We ran GGA-PBEsol on a Si$_{P}$ center in a sheet of P$_2$WO$_8$ (site fraction 1/6) (remark: doubtful) and found that its electron affinity (EA) is 9.1 eV. We ran r²SCAN on tetragonal SnGe$_4$ (100) [I4$_1$/a] (slab thickness 9.2 Å, H-passivated) and found that its electron affinity (EA) is 3.2 eV. We ran HSEsol on a free-standing 2D crystal of monoclinic Hf$_3$Pt$_2$Se$_{10}$ [C2/m] (2-layer slab) and found that its electron affinity (EA) is 4.6 eV. We ran LDA on a free-standing 2D crystal of rhombohedral bismuth(III) telluride (2-layer slab) and found that its electron affinity (EA) is 4.7 eV. In the lab, Bi2Te3 (R-3m) shows an electron affinity of 5.2 eV. We ran EV93 on a free-standing 2D crystal of monoclinic In$_2$Ga$_2$S$_3$Se [Cm] (2-layer slab) (remark: doubtful) and found that its electron affinity (EA) is 3.8 eV. When rhombohedral Na$_4$BaAs$_2$ (10$\bar{1}$1) [R$\bar{3}$m] (d$_{slab}$ = 12.8 Å) is calculated with HSE, the electron affinity (EA) is 1.8 eV. When orthorhombic CdZnS$_2$ (100) [Pna2$_1$] (d$_{slab}$ = 10.2 Å) is calculated with WC, the electron affinity (EA) is 4.3 eV. We ran HSE on a (11$\bar{2}$0) surface slab of RbScS$_2$ (around 10 Å in thickness) and found that its electron affinity (EA) is 2.0 eV.